First-principles data

## gas-phase protolysis WH2Cp2 + N2H4 → WH(NH2NH)Cp2 + H2
PW6B95-D3(BJ)//ωB97X-D3(BJ) results
remark: the same calculation in ωB97M-V missed its lab check on transition metals' reaction enthalpies
enthalpy of reaction at 298 K: 38.7 kJ/mol